Calculated properties

rSCAN predicts that NbWTi2O8 in Immm (uniaxially strained by +4.5% along [100]) has a density of states within about 0.4 eV of the Fermi level of 0.597 states/eV per atom.
DFT (PBEsol) gives TaNb2C3 in P-6m2 (+2.4% isotropic strain within the (0001) plane) a density of states within about 0.4 eV of the Fermi level of 0.439 states/eV per atom, an energy relative to the unstrained cell of 25.35 meV/atom and a mean in-plane stress, positive in tension of 12.37 GPa.
DFT (PBEsol) predicts that PdPt2Te3 in Cmc21 has a density of states within about 0.4 eV of the Fermi level of 0.544 states/eV per atom.
DFT (PBEsol) gives Zr4Nb2C3N3 in P-3m1 (uniaxially strained by +2.4% along [11-20]) a density of states within about 0.4 eV of the Fermi level of 0.300 states/eV per atom, an energy relative to the unstrained cell of 8.565 meV/atom and a uniaxial stress, positive in tension of 9.485 GPa.